Computed values

crystal & theory & remark & result \\
\hline
amorphous Si95Ge5 oxide & r²SCAN+rVV10 & a learned potential made the glass & density 2.236 g/cm³; Young's modulus 64.8 GPa; mean coordination of the cations 4.00; mean bond length 1.627 Å; formation energy -2.91 eV/atom \\
amorphous silicon-tellurium-selenium (14 at.% Si, 53 at.% Te and 33 at.% Se) & r²SCAN with HSE06's shift & a learned potential made the glass & refractive index at 1550 nm 3.493 \\
amorphous arsenic-antimony-sulfur (39 at.% As, 30 at.% Sb and 31 at.% S) & r²SCAN with HSE06's shift & a learned potential made the glass; this method failed a lab check: Tauc gap, between like materials & calculated Tauc gap 0.845 eV \\
a-Si26Ta9.1O44.7N20.1 & r2SCAN & a learned potential made the glass & formation energy -2.243 eV/atom \\
a-Hf15.6Y12.4Ti7.4O64.6 & r2SCAN & a learned potential made the glass & static dielectric constant 20.1 \\
a-Al14.8In10.2Sn9.4Zn4.7O60.9 & r²SCAN+rVV10 & a learned potential made the glass & density 5.412 g/cm³; Young's modulus 124 GPa; mean coordination of the cations 5.11; mean bond length 1.994 Å; formation energy -2.28 eV/atom \\
a-Al29.8Sr12.8O57.4 & r2SCAN & a learned potential made the glass & static dielectric constant 9.66 \\
amorphous Al73Hf20Y7 oxide & r2SCAN & a learned potential made the glass & static dielectric constant 12.2 \\
amorphous As19Si18Se45Te18 & r²SCAN+rVV10 & a learned potential made the glass & density 4.098 g/cm³; Young's modulus 15.4 GPa; mean coordination 2.57; mean bond length 2.417 Å; formation energy -0.176 eV/atom \\
amorphous gallium-germanium-arsenic-tellurium (6 at.% Ga, 11 at.% Ge, 17 at.% As and 66 at.% Te) & r²SCAN with HSE06's shift & a learned potential made the glass & refractive index at 1550 nm 4.212 \\
a-Hf13.8Ta11.3Ti6.3O68.6 & r²SCAN with HSE06's shift & a learned potential made the glass & calculated Tauc gap 4.39 eV; refractive index at 633 nm 2.136 \\
amorphous As37In15Se48 & r²SCAN with HSE06's shift & a learned potential made the glass & refractive index at 1550 nm 3.104 \\
a-Si29.6Y5.1Al1.8O51.4N12.1 & r2SCAN & a learned potential made the glass & static dielectric constant 6.94 \\
amorphous germanium-tellurium-selenium (33 at.% Ge, 45 at.% Te and 22 at.% Se) & r²SCAN with HSE06's shift & a learned potential made the glass & refractive index at 1550 nm 3.801 \\
a-Hf20La7.3Si7.3O65.5 & r2SCAN & a learned potential made the glass & static dielectric constant 17.5 \\
amorphous La/Al-doped Ta2O5 (13 cation % La and 9 cation % Al) & r²SCAN+rVV10 & a learned potential made the glass & density 7.034 g/cm³; Young's modulus 81.9 GPa; mean coordination of the cations 5.68; mean bond length 2.039 Å; formation energy -3.14 eV/atom \\
a-Zn20.9Sn12.1Ga8.8O58.2 & r²SCAN with HSE06's shift & a learned potential made the glass & refractive index at 633 nm 2.016 \\
a-In15.4Sn13.6Si6.8O64.1 & r²SCAN with HSE06's shift & a learned potential made the glass & calculated Tauc gap 2.63 eV; refractive index at 633 nm 1.973 \\
a-Si0.927C0.073:H (18 at.% H, 2.363 g/cm3) & r²SCAN+rVV10 & a learned potential made the glass & Young's modulus 110 GPa; mean coordination 4.02; mean bond length 2.291 Å; formation energy 0.218 eV/atom; pressure 4.3 GPa \\
amorphous Sb36Ge26Te38 & r²SCAN+rVV10 & a learned potential made the glass & density 5.797 g/cm³; Young's modulus 27.6 GPa; mean coordination 2.99; mean bond length 2.775 Å; formation energy 0.0794 eV/atom \\
a-Si32.6Al1.7O61.8N3.9 & HSE06 & a learned potential made the glass & calculated gap with tail states 5.36 eV \\
a-Si27Mg15.2O34.6N23.1 & a learned potential & - & density 2.763 g/cm³; number density 82.89 atoms/nm³; mean coordination of the cations 4.265 \\
amorphous tungsten-zirconium-silicon alloy (57 at.% W, 25 at.% Zr and 18 at.% Si) & r2SCAN & a learned potential made the glass & density 12.65 g/cm³; mean coordination 12.4; mean bond length 2.924 Å; formation energy 0.0407 eV/atom \\
a-Al22.9Y10.8Sr7.9O58.4 & r2SCAN & a learned potential made the glass & static dielectric constant 11.7 \\